| compound | space group | functional | result |
|---|---|---|---|
| B12 H12 Sr1 | No. 159 | at 0 K, r2SCAN | maximum clamped Pockels coefficient r^S 3.27 pm/V; maximum clamped n³r/ε (ε along the applied field) 3.77 pm/V; maximum clamped electro-optic figure of merit n³r 16.7 pm/V |
| Ge1 Mg2 P4 Sn1 | No. 82 | at 0 K, LDA | maximum clamped Pockels coefficient r^S 3.91 pm/V; maximum clamped electro-optic figure of merit n³r 118.0 pm/V; maximum clamped n³r/ε (ε along the applied field) 9.79 pm/V |
| Ag1 Li3 Nb4 O12 | No. 146 | at 0 K, r2SCAN+rVV10 | maximum clamped Pockels coefficient r^S 54.36 pm/V; maximum clamped electro-optic figure of merit n³r 699.1 pm/V; maximum clamped n³r/ε (ε along the applied field) 10.30 pm/V |
| K1 O6 Rb1 Ta2 | No. 160 | at 0 K, r2SCAN | maximum clamped Pockels coefficient r^S 73.32 pm/V; maximum clamped electro-optic figure of merit n³r 779.1 pm/V; maximum clamped n³r/ε (ε along the applied field) 8.49 pm/V |
| Ba4 O12 Sn1 Ti3 | No. 8 | at 0 K, r2SCAN+rVV10 | maximum clamped Pockels coefficient r^S 90.50 pm/V; maximum clamped electro-optic figure of merit n³r 1091.8 pm/V; maximum clamped n³r/ε (ε along the applied field) 8.06 pm/V |
| Cl3 Ga1 Mg1 | No. 160 | at 0 K, r2SCAN | maximum clamped Pockels coefficient r^S 14.81 pm/V; maximum clamped electro-optic figure of merit n³r 91.8 pm/V; maximum clamped n³r/ε (ε along the applied field) 5.90 pm/V |
| Ag1 Al1 Se4 Sn1 | No. 82 | at 0 K, r2SCAN | maximum clamped Pockels coefficient r^S 6.57 pm/V; maximum clamped electro-optic figure of merit n³r 113.7 pm/V; maximum clamped n³r/ε (ε along the applied field) 12.54 pm/V |
| CsSnF3 | R3m | at 0 K, r2SCAN | maximum clamped Pockels coefficient r^S 5.27 pm/V; maximum clamped electro-optic figure of merit n³r 23.2 pm/V; maximum clamped electro-optic figure of merit n³r/ε (ε along the field) 1.94 pm/V |
| LiTaOF4 | P1 | at 0 K, r2SCAN | maximum clamped Pockels coefficient r^S 117.37 pm/V; maximum clamped electro-optic figure of merit n³r 718.7 pm/V; maximum clamped n³r/ε (ε along the applied field) 16.68 pm/V |
| F1 O2 V1 | No. 9 | at 0 K, r2SCAN | maximum clamped Pockels coefficient r^S 26.18 pm/V; maximum clamped electro-optic figure of merit n³r 253.5 pm/V; maximum clamped n³r/ε (ε along the applied field) 24.95 pm/V |
| Al2 Se3 | No. 9 | at 0 K, r2SCAN+rVV10 | maximum clamped Pockels coefficient r^S 2.04 pm/V; maximum clamped electro-optic figure of merit n³r 26.6 pm/V; maximum clamped electro-optic figure of merit n³r/ε (ε along the field) 2.61 pm/V |
| CsCO2N4 | P-1 | at 0 K, the Pockels tensor | maximum clamped Pockels coefficient r^S 0.00 pm/V; maximum clamped n³r/ε (ε along the applied field) 0.00 pm/V; maximum clamped electro-optic figure of merit n³r 0.0 pm/V |
| B3 Cd5 Cl1 O9 | No. 8 | at 0 K, r2SCAN | maximum clamped Pockels coefficient r^S 3.59 pm/V; maximum clamped n³r/ε (ε along the applied field) 1.87 pm/V; maximum clamped electro-optic figure of merit n³r 25.0 pm/V |
| Li1 O7 P2 Sc1 | No. 4 | at 0 K, r2SCAN | maximum clamped Pockels coefficient r^S 1.87 pm/V; maximum clamped n³r/ε (ε along the applied field) 1.22 pm/V; maximum clamped electro-optic figure of merit n³r 8.2 pm/V |
| Ag1 Rb2 Se4 V1 | No. 70 | at 0 K, the Pockels tensor | maximum clamped Pockels coefficient r^S 0.00 pm/V; maximum clamped electro-optic figure of merit n³r/ε (ε along the field) 0.00 pm/V; maximum clamped electro-optic figure of merit n³r 0.00 pm/V |
| Cl1 Cs1 F2 Pb1 | No. 99 | at 0 K, PBEsol | maximum clamped Pockels coefficient r^S 17.49 pm/V; maximum clamped electro-optic figure of merit n³r 129.5 pm/V; maximum clamped n³r/ε (ε along the applied field) 5.78 pm/V |
| KZn(CO3)F | P-6c2 | at 0 K, r2SCAN | maximum clamped Pockels coefficient r^S 0.98 pm/V; maximum clamped n³r/ε (ε along the applied field) 0.64 pm/V; maximum clamped electro-optic figure of merit n³r 4.1 pm/V |
| KCaBr2Cl | Cmcm | at 0 K, the Pockels tensor | maximum clamped Pockels coefficient r^S 0.00 pm/V; maximum clamped electro-optic figure of merit n³r/ε (ε along the field) 0.00 pm/V; maximum clamped electro-optic figure of merit n³r 0.00 pm/V |
| Ba2 F6 O1 Ti1 | No. 9 | at 0 K, r2SCAN | maximum clamped Pockels coefficient r^S 24.17 pm/V; maximum clamped electro-optic figure of merit n³r 130.2 pm/V; maximum clamped n³r/ε (ε along the applied field) 10.02 pm/V |
| rhombohedral CsPbF3 | - | at 0 K, r2SCAN | maximum clamped Pockels coefficient r^S 9.42 pm/V; maximum clamped electro-optic figure of merit n³r 43.7 pm/V; maximum clamped electro-optic figure of merit n³r/ε (ε along the field) 3.20 pm/V |
| O4 Tl3 V1 | No. 44 | at 0 K, r2SCAN | maximum clamped Pockels coefficient r^S 1.52 pm/V; maximum clamped electro-optic figure of merit n³r 18.6 pm/V; maximum clamped electro-optic figure of merit n³r/ε (ε along the field) 1.39 pm/V |
| Cs1 F1 Mo1 O3 | No. 8 | at 0 K, r2SCAN | maximum clamped Pockels coefficient r^S 17.57 pm/V; maximum clamped electro-optic figure of merit n³r 125.4 pm/V; maximum clamped n³r/ε (ε along the applied field) 12.75 pm/V |
| Sr3(SeO3)2Cl2 | C2 | at 0 K, r2SCAN | maximum clamped Pockels coefficient r^S 1.55 pm/V; maximum clamped n³r/ε (ε along the applied field) 0.90 pm/V; maximum clamped electro-optic figure of merit n³r 8.5 pm/V |
| Nb1 O4 Tl3 | No. 173 | at 0 K, r2SCAN | maximum clamped Pockels coefficient r^S 14.62 pm/V; maximum clamped electro-optic figure of merit n³r 140.0 pm/V; maximum clamped n³r/ε (ε along the applied field) 6.03 pm/V |